Simulation summary

Within DFT-PBEsol, Ca2TiSnO6 (Pmm2) is found to have a formation energy of -2.72 eV atom⁻¹.

InGaTiAs3 (P3m1) was studied in WC (remark: doubtful: it includes the strain energy of another functional's geometry), where its formation energy equals -0.18 eV atom⁻¹.

Within DFT-PBEsol, Au6SbAsO8 (P23) is found to have a formation energy of -0.16 eV atom⁻¹.

half-Heusler ScAuSn (F-43m) was studied in SCAN, where its formation energy equals -1.06 eV atom⁻¹.

TiNbSi2 (Pmm2) was studied in DFT-PBE (remark: doubtful: it includes the strain energy of another functional's geometry), where its formation energy equals -0.44 eV atom⁻¹.

Within DFT-PBE, ordered Sc0.75Ga0.25N (P4/mmm) is found to have a formation energy of -1.40 eV atom⁻¹.

Ta2B (I4/mcm) was studied in SevenNet-l3i5 (machine-learned potential), where its formation energy equals -0.52 eV atom⁻¹.

Be7EuAu3 (R-3c) was studied in PBE+U, where its formation energy equals -0.01 eV atom⁻¹.